DFT results

When a bilayer of HfSSe (S-Hf-Se from the bottom) on HfS2 in AbC CbA stacking (sites lettered from the bottom, anions in capitals, strained to a common lattice) is calculated with optB86b-vdW (remark: not checked against measurements; sensitive to the choice of valence shells), the relative energy ΔE (reference: AbC AcB stacking) is 59.94 meV per unit cell and the spacing of the atomic planes bounding the van der Waals gap is 3.492 angstrom.
When a bilayer of SnSSe (Se-Sn-S from the bottom) on PtSe2 with its upper layer shifted 7/12 of the cell's long diagonal from AbC CbA stacking (sites lettered from the bottom, anions in capitals, strained to a common lattice, AbC AcB is at 1/3) is calculated with r²SCAN+rVV10 (remark: not checked against measurements), the relative energy ΔE (reference: AbC AcB stacking) is 2.79 meV per unit cell, the spacing of the atomic planes bounding the van der Waals gap is 3.202 angstrom and the potential step (top vacuum minus bottom vacuum) is -250.6 mV.
We ran DFT-LDA on antiparallel-stacked bilayer CaI₂ (AbC CbA) (stacking listed bottom to top, anions in uppercase) (remark: not checked against measurements) and found that its relative energy ΔE (reference: AbC AcB stacking) is 60.48 meV per unit cell and its spacing of the atomic planes bounding the van der Waals gap is 4.048 angstrom.
We ran r²SCAN+rVV10 on a SnS₂ monolayer capped by ZrSSe (S-Zr-Se from the bottom), with the cap layer shifted 5/12 of the long in-plane cell diagonal from AbC CbA stacking (AbC AcB at 1/3, sites lettered bottom first, anions capitalized, common strained lattice) (remark: not checked against measurements) and found that its relative energy ΔE (reference: AbC AcB stacking) is 5.57 meV per unit cell, its spacing of the atomic planes bounding the van der Waals gap is 3.144 angstrom and its potential step (top vacuum minus bottom vacuum) is -32.7 mV.
We ran optB86b-vdW on a bilayer of PtSSe (Se-Pt-S from the bottom) on ZrS2 midway between AbC AcB and AbC BaC stacking (sites lettered from the bottom, anions in capitals, strained to a common lattice) (remark: not checked against measurements; sensitive to the choice of valence shells) and found that its relative energy ΔE (reference: AbC AcB stacking) is 22.15 meV per unit cell and its spacing of the atomic planes bounding the van der Waals gap is 3.116 angstrom.
When a SnS₂ monolayer capped by PtSSe (Se-Pt-S from the bottom), with the cap layer shifted 1/6 of the long in-plane cell diagonal from AbC CbA stacking (AbC AcB at 1/3, sites lettered bottom first, anions capitalized, common strained lattice) is calculated with r²SCAN+rVV10 (remark: not checked against measurements), the relative energy ΔE (reference: AbC AcB stacking) is 48.80 meV per unit cell, the spacing of the atomic planes bounding the van der Waals gap is 3.509 angstrom and the potential step (top vacuum minus bottom vacuum) is -762.0 mV.
We ran DFT-LDA on an antiparallel bilayer of MgCl2 on PtS2 in AbC BaC stacking (sites lettered from the bottom, anions in capitals, strained to a common lattice) (remark: not checked against measurements) and found that its relative energy ΔE (reference: AbC AcB stacking) is 1.55 meV per unit cell, its spacing of the atomic planes bounding the van der Waals gap is 2.978 angstrom, its potential step (top vacuum minus bottom vacuum) is 172.1 mV, its interlayer shear mode of rigid layers is 18.6 cm-1 and its rigid-layer breathing mode frequency is 37.1 cm-1.
We ran rev-vdW-DF2 on PtSSe (Se-Pt-S from the top) on PtS₂ halfway between AbC AcB and AbC BaC stacking (stacking written from the bottom layer up, anion sites capitalized, lattice mismatch fully accommodated by strain) (remark: not checked against measurements; sensitive to the choice of valence shells) and found that its relative energy ΔE (reference: AbC AcB stacking) is 28.46 meV per unit cell and its spacing of the atomic planes bounding the van der Waals gap is 2.887 angstrom.
When HfSSe (S-Hf-Se from the top) on ZrS₂ halfway between AbC AcB and AbC BaC stacking (stacking written from the bottom layer up, anion sites capitalized, lattice mismatch fully accommodated by strain) is calculated with r²SCAN+rVV10 (remark: not checked against measurements), the relative energy ΔE (reference: AbC AcB stacking) is 14.20 meV per unit cell, the spacing of the atomic planes bounding the van der Waals gap is 3.222 angstrom and the potential step (top vacuum minus bottom vacuum) is 72.1 mV.
When the ZrSSe-on-SnSe₂ bilayer, AbC CbA stacked, with the ZrSSe layer ordered S-Zr-Se upward (stacking written from the bottom layer up, anion sites capitalized, lattice mismatch fully accommodated by strain) is calculated with rev-vdW-DF2 (remark: not checked against measurements; sensitive to the choice of valence shells), the relative energy ΔE (reference: AbC AcB stacking) is 61.54 meV per unit cell and the spacing of the atomic planes bounding the van der Waals gap is 3.577 angstrom.
We ran DFT-LDA on SnSe₂ under SnSSe (S-Sn-Se from the bottom), AbC BaC-stacked bilayer (stacking written from the bottom layer up, anion sites capitalized, lattice mismatch fully accommodated by strain) (remark: not checked against measurements) and found that its relative energy ΔE (reference: AbC AcB stacking) is -9.29 meV per unit cell, its spacing of the atomic planes bounding the van der Waals gap is 2.656 angstrom, its potential step (top vacuum minus bottom vacuum) is 99.4 mV, its interlayer shear mode of rigid layers is 23.4 cm-1 and its rigid-layer breathing mode frequency is 31.2 cm-1.
We ran HSE06-D3(BJ) on r²SCAN+rVV10 geometries on PtSSe (Se-Pt-S from the top) on PtSe₂ halfway between AbC AcB and AbC BaC stacking (stacking written from the bottom layer up, anion sites capitalized, lattice mismatch fully accommodated by strain) (remark: not checked against measurements; sensitive to the layer spacing, which this method didn't relax) and found that its relative energy ΔE (reference: AbC AcB stacking) is 35.29 meV per unit cell.
We ran DFT-LDA on a bilayer of BiTeI (I-Bi-Te from the bottom) on BiTeI (Te-Bi-I from the bottom) in AbC CbA stacking (sites lettered from the bottom, anions in capitals) (remark: not checked against measurements) and found that its relative energy ΔE (reference: AbC AcB stacking) is 72.65 meV per unit cell and its spacing of the atomic planes bounding the van der Waals gap is 3.849 angstrom.
We ran r²SCAN+rVV10 on an antiparallel bilayer of CdI2-type ZnBr2 on SnSe2 in AbC BaC stacking (sites lettered from the bottom, anions in capitals, strained to a common lattice) (remark: not checked against measurements) and found that its relative energy ΔE (reference: AbC AcB stacking) is 1.84 meV per unit cell, its spacing of the atomic planes bounding the van der Waals gap is 3.268 angstrom, its potential step (top vacuum minus bottom vacuum) is 88.9 mV, its rigid-layer breathing mode frequency is 26.4 cm-1 and its areal density of electrons transferred from the bottom to the top layer is -2.46 ×10¹² cm⁻².
When antiparallel-stacked bilayer CdI₂ (AbC CbA) (stacking listed bottom to top, anions in uppercase) is calculated with r²SCAN+rVV10 (remark: not checked against measurements), the relative energy ΔE (reference: AbC AcB stacking) is 73.08 meV per unit cell and the spacing of the atomic planes bounding the van der Waals gap is 4.230 angstrom.